Simulation summary

At the PBEsol level, Nb4Rh [#166] (remark: without LO-TO splitting) shows a highest optical phonon frequency at Γ of 233 cm⁻¹.

At the PET-MAD-S 1.6 (machine-learned potential) level, Re substituting for W in WO3 [P4/nmm] (1 in 8) shows a substitution energy of 2.3 eV.

According to r2SCAN, Ge3Sn5 [#121] has a crystal density of 5.553 g cm⁻³, a mean nearest-neighbor separation of 2.677 Å, a cell parameter a of 6.240 Å, a unit-cell edge length c of 12.46 Å and an average distance from Sn to its 4 nearest neighbors of 2.724 Å.

According to PET-OMat-S (machine-learned potential), YPtSn [#189] has a lowest optical phonon frequency at Γ (imaginary shown as negative) of 71.60 cm⁻¹.

According to HSE06, a (101)-oriented BeAg2I4 surface [#121] (film thickness 11.2 Å) has a γ_surf of 0.1 J m-2.

According to PBEsol, a (001)-oriented VRh surface [#10] (film thickness 6.5 Å) has an electronic density of states near the Fermi level (within about 0.2 eV) of 1.264 states/eV per atom.

At the TASK level, Al3In2GaN2As4 [Cm] shows an electronic density of states near the Fermi level (within about 0.4 eV) of 0.102 states/eV per atom.

At the HSE06 level, a (010)-oriented Zr2Mo3Ge4 surface [#14] (film thickness 10.2 Å) shows a workfunction of 3.7 eV.

According to WC, Ce2Pd2Pb [#127] has an electronic density of states near the Fermi level (within about 0.2 eV) of 2.832 states/eV per atom.

According to PBEsol, a (100)-oriented NbPt6Ni2 surface [#12] (film thickness 5.5 Å) has a γ_surf of 2.1 J m-2.

At the PBEsol level, a neutral cobalt-site vacancy (V_Co) in NbIrCo4 [#216] (supercell size: 24 atoms, reference: pure elements) shows an E_form of 1.2 eV.

At the PBEsol+DMFT level, a 2D sheet of Zr2VTe6 [#12] (number of layers: 1) shows a calculated band gap Eg of 0.0 eV.

At the MACE-MPA-0 (machine-learned potential) level, the (010) surface of Au3In5Sn [Imm2] (13.9 Å film) shows a γ_surf of 0.5 J m-2.

According to PBEsol, a neutral gallium-site vacancy (V_Ga) in WGa4 [#229] (supercell of 40 atoms, under tungsten-rich conditions) has an E_form of 3.6 eV.

At the r2SCAN+D3(BJ) level, a neutral H interstitial in AlNbO4 [C2/c] (24-atom cell) (remark: doubtful: the result may have an error that comes from the set-up or the analysis) shows a maximum site-projected spin moment of 0.496 Bohr magnetons.

At the TM level, a (100)-oriented Pt2NiZn surface [#139] (film thickness 7.8 Å) (remark: doubtful: it includes the strain energy of another functional's geometry) shows a γ_surf of 2.4 J m-2.

According to PBEsol, the (110) surface of MnFe4Al3 [P4/mmm] (4.0 Å film) has a magnetic moment per atom of 1.4 μ_B/atom.

At the r2SCAN+SOC level, SnTe3 [#129] shows an electronic density of states near the Fermi level (within about 0.2 eV) of 0.417 states/eV per atom.

According to PET-OMat-S (machine-learned potential), BaPdRhCd [#31] has a V/N of 27 A^3/atom.

At the PBEsol level, manganese-site germanium (Ge_Mn) in Rb2MnF5 [#123] (substitution level 1/4) shows a cell parameter a of 6.107 Å, a unit-cell edge length c of 4.097 Å, a doped-site bond distance d_avg, averaged over the 6 nearest neighbours of 1.818 Å and a lattice volume change on a per-atom basis of 2.118 %.

At the PBEsol level, MgIn2 [C2/c] (remark: without LO-TO splitting) shows a highest optical phonon frequency at Γ of 192 cm⁻¹.

According to LDA, BaFeCoP2 [#119] has a calculated band gap Eg of 0.0 eV.

According to r2SCAN+D3(BJ)-ATM, Ti2InGa [#123] has an electronic density of states near the Fermi level (within about 0.4 eV) of 0.671 states/eV per atom.

According to PBEsol, neutral antisite hafnium on the tin sublattice (Hf_Sn) in a sheet of HfSnPtSe6 (simulation box of 36 atoms) has an electron affinity χ of 4.8 eV.